DFT results

Pt2Cu5 in C2/c, (001) surface, 17.0 Å film
functional: MEAM (force field)
E_surf: 1.87 J m⁻²

Ag2IrY3(10-10) in P-3m1, 4.3 Å thick film
functional: PET-OMat-S (machine-learned potential)
E_surf: 1.04 J m⁻²

Ag4Al3 in R3m, (11-20) surface, 7.3 Å film
functional: HSE
remark: doubtful: it includes the strain energy of another functional's geometry
E_surf: 0.93 J m⁻²

Ni5Pt3(11-20) in R3m, 5.3 Å thick film
functional: GGA-PBEsol
E_surf: 2.37 J m⁻²

SrGeTeO6(11-20) in P312, 5.1 Å thick film
functional: r²SCAN
E_surf: 1.10 J m⁻²

alpha-HfSb2(010), 3.7 Å thick film
functional: HISS
remark: doubtful: it includes the strain energy of another functional's geometry
E_surf: 0.83 J m⁻²

PtNa2S2(010) in Immm, 9.9 Å thick film
functional: LDA
remark: doubtful: it includes the strain energy of another functional's geometry
E_surf: 0.56 J m⁻²

MnYCsBr6(11-20) in P312, 14.0 Å thick film
functional: LDA
remark: doubtful: it includes the strain energy of another functional's geometry
E_surf: 0.25 J m⁻²